According to HSE06, AgAu3Sn2S4Te2 [P1, no. 1] has a calculated electronic band gap of 1.31 eV.

According to PBEsol, a neutral W-on-Cr antisite in WCr2BiO8 [Cmmm] (24-atom cell) has an average outward breathing displacement of the defect's nearest neighbours of -0.033 Å and a maximum host-atom displacement Δr_max of 0.116 Å.